| compound | space group | method | result |
|---|---|---|---|
| MgFeP₂O₇ | P-1, triclinic | r²SCAN+U | Fe 3d orbital occupancy per atom 6.2; normalized first moment of the occupied Fe 3d projected density of states about the VBM -3.17 eV; P 3p orbital occupancy per atom 1.0; normalized first moment of the occupied P 3p projected density of states about the VBM -6.90 eV; O 2p orbital occupancy per atom 5.1; normalized first moment of the occupied O 2p projected density of states about the VBM -4.54 eV |
| K2FeO4 | Pnma | r²SCAN+U | conduction-band effective mass along b 2.4 m₀; electron effective mass along c 7.0 m₀ |
| Heusler YMgZn₂ | - | r2SCAN | position of the reflectivity dip 580 nm; reflectance at the dip 38 % |
| Np2I8Br | P1 | r²SCAN+rVV10 | enthalpy of formation -0.97 eV/atom |
| Sr₅Pt₂Zn₅ | C2/m, monoclinic | r2SCAN | ρλ along the worst axis 28.9 ×10⁻¹⁶ Ω m² |
| TaPt₆In | P4/mmm, tetragonal | r2SCAN | ε″ (interband, 0.5 eV) 7.9; ε″ (interband, 0.75 eV) 25; ε″ (interband, 1 eV) 28; ε″ (interband, 1.25 eV) 36; ε″ (interband, 1.5 eV) 43; ε″ (interband, 2 eV) 36 |
| LaCo₂B₂ | I4/mmm, tetragonal | r2SCAN | volume per atom 13.2 Å³ per atom |
| YMgGa₃ | I-4m2, tetragonal | r2SCAN | unscreened intraband plasma energy 4.88 eV; smallest principal value of unscreened ħω_p 4.35 eV; energy of the lowest-lying plasmon 13.63 eV; plasmonic quality factor −ε1/ε2 at 633 nm 0.00; solar-weighted absorptance of an optically thick sample 39 %; VLT (10 nm film) 18 % |
| FrCoS₂ | Immm, orthorhombic | r²SCAN+rVV10 | ⟨q_Bader⟩(Fr) 0.84 e; ⟨q_Bader⟩(Co) 0.84 e; ⟨q_Bader⟩(S) -0.84 e |
| Fe₃Ni₁₂Cu | P4/mmm, tetragonal | r2SCAN | saturation magnetization 1.18 T; degree of spin polarisation at the Fermi energy -54 % |
| Ac2Ir5B4 | Fmmm | r2SCAN | unscreened intraband plasma energy 2.80 eV; smallest principal value of unscreened ħω_p 1.64 eV; energy of the lowest-lying plasmon 14.63 eV; solar-weighted absorptance of an optically thick sample 50 %; VLT (10 nm film) 23 %; energy width ΔE of the hyperbolic window 0.12 eV |
| Ti2In | Cmcm | r2SCAN | partial DOS of Ti 3d states at EF per eV and Ti atom 0.67; partial DOS of In 5s states at EF per eV and In atom 0.007; partial DOS of In 5p states at EF per eV and In atom 0.13 |
| FrMoF₄ | P4/mbm, tetragonal | r²SCAN+U | spacing between the uppermost valence band and the next one of like spin 0.00 eV |
| Ti₅VZn₂ | I4/mmm, tetragonal | r2SCAN | EFG Vzz (V) -4.97 ×10²¹ V/m²; asymmetry parameter of the electric field gradient at V 0.00; magnitude of CQ(V) 6.25 MHz; highest zero-field quadrupole resonance frequency of the V nuclei 1.34 MHz; EFG Vzz (Zn) -5.42 ×10²¹ V/m²; asymmetry parameter of the electric field gradient at Zn 0.00 |
| ZnMn₂SnO₆ | R3, rhombohedral | r²SCAN+U | me* in the ab plane 1.3 m₀; electron effective mass along c 0.96 m₀ |
| KCoRhCl6 | C2 | r²SCAN+U+rVV10 | magnitude of CQ(Co) 85.7 MHz; highest zero-field quadrupole resonance frequency of the Co nuclei 18.4 MHz; EFG Vzz (Rh) 1.02 ×10²¹ V/m²; asymmetry parameter of the electric field gradient at Rh 0.16 |
| Ag₃SbSe₃ | P2₁/c, monoclinic | r²SCAN shifted to the HSE06 gap | long-wavelength refractive index 3.08; high-frequency dielectric constant ε∞ 9.47; refractive index at 589 nm 3.91; Δn(λ → ∞) 0.097; 589 nm birefringence 0.281; direct-transition absorption onset at α = 1 × 10⁴ cm⁻¹ 2.04 eV |
| KAmAsS4 | P21/m | HSE06 | calculated minimum direct band gap 0.93 eV |
| Y₂Ge₅ | Pmmn, orthorhombic | r2SCAN | elastic modulus c44 55.9 GPa; elastic modulus c55 58.1 GPa; elastic modulus c66 71.7 GPa |
| ScNi₄Pt | F-43m, cubic | r2SCAN | electronic density of states N(EF) with SO coupling 0.97 per eV per atom; atomisation energy per atom including spin-orbit effects 5.00 eV/atom |
| ScCo2Al | P4/mmm | r2SCAN | Sc 3d orbital occupancy per atom 2.1; centroid of the occupied Sc 3d PDOS (EF = 0) -2.12 eV; Co 3d orbital occupancy per atom 8.0; centroid of the occupied Co 3d PDOS (EF = 0) -1.68 eV; Al 3p orbital occupancy per atom 2.5; centroid of the occupied Al 3p PDOS (EF = 0) -3.14 eV |
| TiV₂B₂ | P4/mbm, tetragonal | r2SCAN | closest B–B contact distance 1.78 Å; dNN(V–B) 2.28 Å; dNN(Ti–B) 2.38 Å |
| SrMg2ZnF8 | Cmmm | r2SCAN | G-modulus 33.7 GPa; tensile modulus 89.8 GPa; ν 0.33; calculated density 3.78 g/cc; bulk modulus −V(∂P/∂V) 88.6 GPa; universal anisotropy index (5G_V/GR + KV/KR − 6) 3.2 |
| CaYbBr₄ | C2/m, monoclinic | r²SCAN+rVV10 | electron effective mass 0.75 m₀ |